Simulation summary

| crystal | symmetry | theory | result |
|---|---|---|---|
| Fe5Sn | P-3m1, no. 164 | SCAN | formation enthalpy -0.01 eV per atom |
| TiVS2Se2 | P-3m1 | DFT-HSE06 | maximum site-projected spin moment 1.394 μ_B |